DFT results

According to PBEsol at r2SCAN's lattice, the silicon–nitrogen complex (Si(Ga)–N(As)) in zincblende GaAs in F-43m, #216 (charge -1, Cs symmetry) has a Si–N bond length at the defect (64-site supercell, single k-point) of 1.736 angstrom. According to B2GP-PLYP-D3(BJ)//ωB97X-D3(BJ), the gas-phase dissociation CrCp(CO)2(NO) → CrCp(CO)2 + NO (remark: not checked against measurements; the double hybrid and the other functionals disagree; spin-contaminated) has a D_0 of 4.58 eV.